Crystal  System  Method  Remark  Result
amorphous Al2O3 film on amorphous InGa3Zn2O8  O atom (bonded to 1 O at 1.45 Å, 1 Ga at 1.97 Å and 1 In at 2.23 Å; 3.3 Å from the defect's centre; 3.2 Å into the amorphous InGa3Zn2O8 from the interface) at a Ga vacancy with added H (charge 0; 1.5 Å into the amorphous InGa3Zn2O8 from the interface) in a stack  r2SCAN ΔSCF on HSE06 geometries  atoms' shifts narrowly missed their lab check; one small model of the interface; includes a wider rearrangement of the stack; atoms move off their sites; a final state kept from drawing electrons into an empty level  O 1s binding energy shift relative to the average inside the defect-free amorphous InGa3Zn2O8 1.74 eV
SiO2 on Si(110)  O atom (bonded to 2 Si at 1.62 to 1.68 Å with an angle of 140°; 2.7 Å from the defect's centre; 0.3 Å into the Si from the interface) at a Si vacancy (charge -2; 2.9 Å into the Si from the interface) in a stack  PBEsol ΔSCF on HSE06 geometries  atoms' shifts narrowly missed their lab check; one small model of the interface; includes this model's interface dipole  O 1s binding energy shift relative to the average inside the defect-free amorphous SiO2 -1.66 eV; initial-state O 1s CLS vs. the mean line of the defect-free a-SiO2 interior -0.43 eV; final-state shift ΔEFS(O 1s) vs. the mean line inside a-SiO2 without the defect -1.23 eV
low-cristobalite SiO2 (101) facet terminated by single silanols at 4.9/nm²  O atom (in C8H24N4O3Ta; bonded to 2 O) of the adsorbed product of the step O-Ta(NMe2)4* + O3 → O-Ta(NMe2)3(NMeCH2-OOOH)* (earlier: Ta(NMe2)5 binds at O-H and loses NMe2 as HNMe2), adsorbed at an areal density of 0.61/nm²  PBEsol ΔSCF on r2SCAN+rVV10 geometries  not checked against measurements; the product may have lower forms; less sure, as electrons probably drifted into a level that the hole pulls down  ΔBE(O 1s) relative to the O atom bonded to 2 O atoms in O3(g) -7.37 eV
amorphous In-Ga oxide (In:Ga = 1:5)  O atom (neighbours Ga at 1.88 Å (which has 4 O), Ga at 1.88 Å (4 O), Ga at 1.94 Å (4 O)), defect-free, quenched sample 5  LAK ΔSCF on r2SCAN geometries  not checked against measurements; a learned potential made the glass  O 1s BE shift vs. mean O BE of the defect-free film 0.52 eV
amorphous 5:1:3 indium-gallium-zinc oxide  hydroxyl's O at an O vacancy holding two H (charge +2)  r2SCAN ΔSCF  a learned potential made the glass; without the cell's charged background, about 0.2 eV higher per unit of positive charge; some sites include a lasting rearrangement of the glass  avg. ΔBE(O 1s) (6 sites, vs. mean O BE of the defect-free film) 1.40 eV; O 1s core-level binding energy shift relative to the O average in the defect-free film (minimum over 6 sites) 0.97 eV; O 1s binding energy minus its mean over O atoms in the defect-free film, highest of 6 sites 1.66 eV; mean O 1s core-level binding-energy shift over the 3 sites bonded to 3 In (relative to the O mean in the defect-free film) 1.24 eV; ΔEB(O 1s) averaged over the 3 sites with a first coordination shell of 1 In and 2 Zn, measured from the mean O value in the film without defects 1.55 eV
hafnon (HfSiO4)  P_Si–La_Hf complex, charge -2, atom: O with 1 P at 1.57 Å, 1 Hf at 2.22 Å and 1 La at 2.34 Å, 1.5 Å from the defect  r2SCAN ΔSCF  such values missed their lab check  O 1s XPS chemical shift relative to the defect-free host -0.56 eV; O 1s initial-state CLS vs. defect-free bulk -0.47 eV; screening contribution to the O 1s binding-energy shift with respect to the pristine crystal -0.09 eV
baddeleyite (ZrO2)  La_Zr–Ga_Zr complex, charge -2, atom: O with 1 Ga at 1.89 Å, 1 Zr at 2.06 Å and 1 La at 2.30 Å, 1.9 Å from the defect  PBEsol ΔSCF on r2SCAN geometries  such values missed their lab check  O 1s BE shift referenced to the same crystallographic site in the pristine host -0.74 eV; O 1s core-level shift with respect to the site-averaged pristine bulk value -0.96 eV
unfunctionalized (0001) face of hexagonal La2O3  surface O atom (bonded to 3 La, and to Hf of the adsorbate; 0.5 Å above the adsorbate-free surface's top heavy atom) beside intact adsorbed HfCp(NMe2)3, adsorbed at an areal density of 0.83/nm²  PBEsol ΔSCF on r2SCAN+rVV10 geometries  its lab check passed, but had no case like this; the substrate's O line converged slowly; a little less sure, as it converged slowly  ΔBE(O 1s) vs. the substrate peak 0.62 eV
bare (110) face of NiAl  O atom (bonded to W, and to Al of the surface) of intact adsorbed WOCl4, adsorbed at an areal density of 1.08/nm²  PBEsol ΔSCF on r2SCAN+rVV10 geometries  not checked against measurements; partly dissociated, with a bond stretched by over 18%  ΔBE(O 1s) vs. O bonded to W in WOCl4(g) (adsorbate-free surface work function Φ added) -3.15 eV
a-GaZnO (Ga:Zn = 1:5)  O atom (neighbours Ga at 1.90 Å (which has 4 O), Zn at 1.96 Å (4 O), Zn at 1.98 Å (4 O), Zn at 2.36 Å (5 O)), pristine structure from quench run 4  HSE06 ΔSCF on r2SCAN geometries  not checked against measurements; a learned potential made the glass  O 1s BE shift vs. mean O BE of the defect-free film 0.40 eV
(010)-oriented β-Ga2O3 with a hydroxylated surface (terminal OH: 5.8 × 10¹⁴ cm⁻², bridging OH: 5.8 × 10¹⁴ cm⁻²)  O atom (in CH3O; bonded to C, and to Ga of the surface; accepting an H bond from O) of the adsorbed product of the step OH* + MeOH → OMe* + H2O, adsorbed at an areal density of 0.73/nm²  PBEsol ΔSCF on r2SCAN+rVV10 geometries  not checked against measurements; the product may have lower forms  O 1s XPS chemical shift referenced to gaseous methanol (O bonded to H and C) -2.89 eV
amorphous In-Ga-Zn oxide (In:Ga:Zn = 1:2:1)  O atom (neighbours Ga at 1.83 Å (which has 4 O), Ga at 1.85 Å (5 O), Zn at 1.97 Å (4 O), Ga at 2.31 Å (4 O); 3.03 Å from the defect) at an O vacancy (charge 0; the missing O was bonded to 1 In and 2 Ga; nearest metals Ga at 1.5 Å, Ga at 1.6 Å, In at 2.3 Å, Zn at 2.9 Å and Zn at 2.9 Å)  LAK ΔSCF on r2SCAN geometries  not checked against measurements; a learned potential made the glass  O 1s BE shift vs. mean O BE of the defect-free film -0.06 eV
amorphous 1:1:2 indium-gallium-zinc oxide  O atom (neighbours Zn at 1.91 Å (which has 4 O), Zn at 2.02 Å (4 O), Zn at 2.03 Å (4 O), In at 2.19 Å (5 O)), pristine structure from quench run 8  r2SCAN ΔSCF  not checked against measurements; a learned potential made the glass  O 1s BE shift vs. mean O BE of the defect-free film 0.49 eV
a-GaZnO (Ga:Zn = 2:1)  O atom (neighbours Ga at 1.81 Å (which has 4 O), Zn at 1.93 Å (4 O), Zn at 1.95 Å (4 O)), pristine structure from quench run 7  r2SCAN ΔSCF  not checked against measurements; a learned potential made the glass  O 1s BE shift vs. mean O BE of the defect-free film -0.93 eV
cuprite Cu2O  H_i–V_O complex, charge +1, atom: O with 4 Cu at 1.84 to 1.85 Å, 3.6 Å from the defect  r2SCAN ΔSCF  such values missed their lab check; the H fills the vacancy  O 1s XPS chemical shift relative to the defect-free host 0.48 eV; O 1s initial-state CLS vs. defect-free bulk 0.54 eV; screening contribution to the O 1s binding-energy shift with respect to the pristine crystal -0.06 eV
amorphous In-Ga-Zn oxide (In:Ga:Zn = 2:1:2)  O atom (neighbours Zn at 1.91 Å (which has 4 O), Ga at 1.94 Å (5 O), Ga at 1.97 Å (5 O), Zn at 2.25 Å (5 O)), defect-free, quenched sample 6  LAK ΔSCF on r2SCAN geometries  not checked against measurements; a learned potential made the glass  O 1s BE shift vs. mean O BE of the defect-free film -0.29 eV